First-principles data

Crystal, Space group, Case, Functional, Result, observed
Y5RhAu9, I4, -, "phonons alone in r2SCAN, at 300 K", electronic mean free path ℓ at T = 300 K calculated with r²SCAN 13.0 nm, -
CdHgS₄Sn, "Imma, No. 74", -, r2SCAN+rVV10, V/N 23.2 Å^3/atom, -
CaNb2CN2, P63/mmc, -, DFT (r2SCAN), V/N 11.8 Å^3/atom, -
CuCdBeGaTe4, I-4, -, r2SCAN+rVV10, formation energy per atom -0.39 eV/atom, -
Fe2Rh3Sn, Cmmm, -, DFT (r2SCAN), formation energy per atom -0.27 eV/atom, -
TaO (tantalum monoxide), "Pm-3m, No. 221", (310)-oriented surface, DFT (PBEsol), work function 3.60 eV, -
AgLaTe₃Tl₂, "Cmcm, No. 63", -, DFT (r2SCAN), D_calc 6.39 g/cm3; signed distance to the hull of all other phases (positive above) 83 meV atom⁻¹; energy of cohesion 3.34 eV/atom, -
DyHfIN₂, "P3m1, No. 156", -, DFT (r2SCAN), formation energy per atom -1.77 eV/atom, -
V2C, Pbcn, -, DFT (r2SCAN), "line resistivity at 8 nm linewidth and 300 K (square cross-section, r2SCAN with any spin-orbit coupling correction) 61.4 μΩ-cm; electron Drude lifetime τD at T = 300 K from r2SCAN, with spin–orbit correction if any 15.4 fs; r2SCAN Ziman electron-phonon resistivity at 77 K, SOC-corrected where applicable 4.30 μΩ-cm; unscreened plasma frequency (r2SCAN, spin-orbit corrected where applicable) 2.52 eV; relative temperature coefficient of the electron-phonon resistivity, d(ln ρ)/dT, at 300 K 0.426 % per K; r2SCAN electrical resistivity anisotropy ratio (max/min, including any SOC correction) 1.80", -
SnF3, R-3, -, the Bethe-Salpeter equation (on r2SCAN's bands), "Eb^BSE (lowest singlet exciton) 0.972 eV; energy separation from S1 to the first bright excitonic state 0.000 meV; energy spacing from the lowest singlet exciton (S1) to the first nondark one 0.000 meV; total oscillator strength density of the lowest-lying bright exciton 2.65 per nm³; oscillator strength f of the lowest-energy bright exciton, maximized over light polarization 7.9 per nm³; ΔEST 785.3 meV", -
MgAgAs-type LuPtSb, -, -, DFT (r2SCAN), formation energy per atom -1.31 eV/atom, -
Ca₂O₈Pb₃, "C2/m, No. 12", -, hybrid DFT (HSE06), computed band gap Eg 2.39 eV, -
B3 beryllium telluride, -, -, HSE06+D3, high-frequency relative permittivity 6.91; lowest zone-center optical phonon frequency 504 cm⁻¹; highest zone-centre vibrational frequency including the LO shift 536 cm⁻¹, "electronic permittivity 7 (zinc blende, 298 K, infrared reflection)"
CuNb₃O₈, "P-1, No. 2", -, DFT (PBEsol), formation energy per atom -2.40 eV/atom, -
Cu₄Hf₃O₈, "R-3m, No. 166", -, r2SCAN+U, magnetization M 0.00 μB/atom, -
N₇Sc₈, "Fm-3m, No. 225", -, DFT (r2SCAN), D_calc 4.16 g/cm3; signed distance to the hull of all other phases (positive above) 14 meV atom⁻¹; energy of cohesion 6.42 eV/atom; DOS at the Fermi level 0.18 per eV per atom, -